DFT results

GdY₂Zn₃ (space group P4/mmm) by two-component LDA -> positron lifetime in the perfect crystal 179 ps